{"formula": "LaYAl2O6", "sg": "I-42m", "case": "-1.5% [001] uniaxial strain", "xc": "DFT-PBE", "remark": "doubtful", "hole effective mass (harmonic mean over directions) [m_0]": 1.168}
{"formula": "tin monoxide", "sg": "Cmc2_1", "case": "at 6 gigapascals", "xc": "rev-vdW-DF2", "hole effective mass (harmonic mean over directions) [m_0]": 0.893}
{"formula": "SnWO5", "sg": "Cc", "case": "-2% [010] uniaxial strain", "xc": "AM05", "remark": "doubtful", "hole effective mass (harmonic mean over directions) [m_0]": 8.458}
{"formula": "ordered YTa0.5Nb0.5O4", "sg": "P2", "case": "-1.5% [010] uniaxial strain", "xc": "DFT-PBE", "hole effective mass (harmonic mean over directions) [m_0]": 1.820, "strain energy per atom [meV atom⁻¹]": 1.284, "uniaxial stress (tension positive) [GPa]": -2.086}
{"formula": "HfSi3O8", "sg": "Immm", "xc": "DFT-PBEsol", "hole effective mass (harmonic mean over directions) [m_0]": 1.529}
{"formula": "InGa3Al2N6", "sg": "Cm", "case": "+2% biaxial (001) strain at constant perpendicular cell length", "xc": "mBJ", "remark": "doubtful", "hole effective mass (harmonic mean over directions) [m_0]": 0.809}
{"formula": "ScCdInO4", "sg": "R3m", "case": "-2% equibiaxial strain in (11-20)", "xc": "DFT-PBE", "remark": "doubtful", "hole effective mass (harmonic mean over directions) [m_0]": 1.732}
{"formula": "ordered In0.5Al0.5N", "sg": "Pna2_1", "case": "+1% [010] uniaxial strain", "xc": "DFT-PBE", "hole effective mass (harmonic mean over directions) [m_0]": 0.484, "strain energy per atom [meV atom⁻¹]": 0.824, "uniaxial stress (tension positive) [GPa]": 2.099}